Task: estimate the r2SCAN+rVV10 result for the polar Pca2₁ phase of Hf0.5Zr0.5O2 with 6.25 cat.% Gd and compensating vacancies on 1.56% of O sites ((001)-oriented film at -1% biaxial strain, single Hf15Zr15Gd2O63 special quasirandom structure).
Answer: average Bader charge of Gd 2.19 e, average Bader charge of Hf 2.73 e, average Bader charge of Zr 2.68 e and average Bader charge of O -1.36 e

Task: estimate the r2SCAN+rVV10 result for antipolar orthorhombic (Pbca) ZrO2 doped with 6.25 cat.% Gd, charge-compensated by oxygen vacancies on 1.56% of the O sites (epitaxially strained to the (001) plane of the polar phase at +2% biaxial strain, in its own lowest-energy orientation, single Zr30Gd2O63 SQS).
Answer: average Bader charge of Gd 2.20 e, average Bader charge of Zr 2.69 e and average Bader charge of O -1.35 e